Simulation summary

the reaction CH3CH* → CH2CH* + H* on Si-terminated hexagonal MoSi2(10-11) by RPBE//rev-vdW-DF2 (remark: not checked against measurements) → surface reaction energy ΔE, each adsorbate in its own cell 0.41 eV
adsorbed atomic N on Si-terminated TaSi2(10-12) by rev-vdW-DF2 (remark: the surface itself rearranges) → net QTAIM charge on the adsorbate -1.70 e, adsorption-induced work function change at a coverage of one adsorbate per 1.53 nm² -0.02 eV, highest harmonic vibrational frequency of the adsorbate 681 cm⁻¹
the gas-phase reaction Mo(CH2CHCH2)4 → Mo(CH2CHCH2)2 + CH2CHCH2CH2CHCH2 by RPBE//PBE0-D3(BJ) (remark: not checked against measurements; a ground state's spin is unsure) → molar enthalpy of reaction at 298 K 107.6 kJ mol⁻¹
the gas-phase dissociative ionization e⁻ + Al(OiPr)2 → Al(OiPr) + OiPr⁺ (rearranged) + 2 e⁻ by CCSD(T)//ωB97X-D3(BJ) (remark: not checked against measurements) → thermodynamic threshold energy at 0 K 8.50 eV
Cu in Fm-3m, (111) cleavage through a layer of substitutional Li on Cu sites, lithium sheet concentration 4.52/nm², equivalent to 1 in every 4 primitive planar cells, neutral supercell, split at an interlayer distance of 2.06 Å and then relaxed, Li on the exposed face by DFT (r2SCAN) → net Bader charge of lithium 0.87 e, d_min(Li-Cu) 2.654 angstrom, height of lithium relative to the outermost substrate atom 0.81 angstrom
amorphous SiO2 with 4.1 OH per nm², MoF6 adsorbed on a full inhibitor layer of ethanol (bound by EtOH + OH* → C2H5O* + H2O; 3.4 per nm²), less one molecule per cell,, 1.45 nm² cell by r²SCAN+rVV10 (remark: one patch of a glass that a learned potential made; the slab has a lower form) → shortest distance from the molecule's F to the surface's Si 3.29 angstrom, height of the precursor Mo atom above the topmost heavy atom of the undisturbed layer 1.4 angstrom, net charge of the adsorbed molecule by Bader charge analysis -0.04 e
elementary step *Al(Me-amd)Cl2 → *Al(Me-amd)Cl + *Cl on Al3Sc(111) (Al/Sc-terminated), Me-amd: N,N'-dimethylacetamidinate by RPBE//rev-vdW-DF2 (remark: a pose with a barely broken bond is lower; an earlier saddle may be higher; the top lies below the separated reactants or products) → activation energy from the adsorbed reactant -0.06 eV
CH3NH* → CH2NH* + H* on Hf/N-terminated HfN(100) by harmonic transition-state theory on RPBE//rev-vdW-DF2 (remark: the program warned about an electronic state) → log10 of the forward rate constant in s⁻¹ at 200 °C 5.5, log10 of the forward rate constant in s⁻¹ at 300 °C 6.8, log10 of the forward rate constant in s⁻¹ at 400 °C 7.7, log10 of the reverse rate coefficient in s⁻¹ per surface site at 300 °C, for unit coverages of the reacting species 5.6
amorphous Ga2O3, reaction Ga-O + H2O → Ga-OH + H-O of one molecule with one Ga-O bond, at one 1.93 Å bond picked for a low transition state, with the attacked Ga bonded to 4 O, and the leaving O to 3 Ga at angles of 93° and 137° to the bond by r²SCAN on r²SCAN+rVV10 geometries (remark: the same calculation in r2SCAN+rVV10 missed its lab check on reaction energies; a learned potential made the glass; other bonds change too; the search is unsure in glasses with a metal; the molecule falls apart with no barrier) → product-state energy with the free molecule plus empty glass as the zero of energy (negative = more stable) -0.76 eV
C2H6 adsorbed on Al-terminated Al3Ti(110) by detailed balance with unit sticking on optB88-vdW//rev-vdW-DF2 (remark: the same calculation in rev-vdW-DF2 missed its lab check on binding energies) → log10 k_des (s⁻¹) at 200 °C 11.4, log10 k_des (s⁻¹) at 300 °C 11.7, log10 k_des (s⁻¹) at 400 °C 11.8
gas-phase dissociative ionization e⁻ + MoO2Me → Mo(O)Me⁺ + O + 2 e⁻ by PBE0-D3(BJ)//ωB97X-D3(BJ) (remark: not checked against measurements) → thermodynamic threshold energy at 0 K 13.89 eV
CpH adsorbed on Al-terminated θ-CuAl2(001) by r²SCAN+rVV10//rev-vdW-DF2 (remark: the same calculation in rev-vdW-DF2 missed its lab check on binding energies) → G_ads (harmonic), 10 Pa, 200 °C -0.36 eV, G_ads (harmonic), 10 Pa, 300 °C -0.09 eV, G_ads (harmonic), 10 Pa, 400 °C 0.19 eV
anatase TiO2 in I4_1/amd, Cu at an interstitial site, in the lowest-lying minimum on its diffusion path by hybrid DFT (HSE06) (remark: the supercell may bias an open shell's anisotropy; not checked against measurements) → lowest principal value of the elastic dipole tensor for q = +2, EF = E_VBM (positive = expansive) 7.4 eV, intermediate principal value of the elastic dipole tensor (positive = expansive) for charge state +2, Fermi level at the VBM 12.9 eV, P1 in the +2 charge state for EF = Ev (elastic dipole principal values ordered P1 ≥ P2 ≥ P3, positive for dilatation of the crystal) 12.9 eV
Y-doped, O-deficient tetragonal Hf0.5Zr0.5O2 (P42/nmc) with Y on 12.5% of cation sites and compensating vacancies on 3.12% of O sites, no applied stress, one SQS realization with cell contents Hf14Zr14Y4O62 by hybrid DFT (HSE06) (remark: not checked against measurements; the tetragonal cell is distorted, and is tetragonal only on average) → calculated Eg (counting any defect levels) 5.66 eV
monoclinic HfO2 in P21/c, Sn on Hf's site next to interstitial O, charge +2 by DFT (r2SCAN) (remark: such values missed their lab check, which had only other elements; the frozen core may make Hf's shifts 10 to 20% too large) → defect-induced change in the 4f binding energy of one hafnium atom 2.6 Å from the center of the defect (initial-state model, relative to the perfect crystal) 0.74 eV, defect-induced change in the 4f binding energy of one hafnium atom 3.0 Å from the center of the defect (initial-state model, relative to the perfect crystal) 0.47 eV
isolated Rb⁰–Rh⁰ atom pair, lowest electronic state obtained, classical binary collision, repulsive part of the potential only, energy in the centre-of-mass frame by scalar-relativistic LDA (remark: not checked against measurements) → momentum-transfer cross section at 100 eV 4.52 Å², momentum-transfer cross section at 300 eV 2.98 Å², momentum-transfer cross section at 1000 eV 1.69 Å², momentum-transfer cross section at 3000 eV 0.882 Å²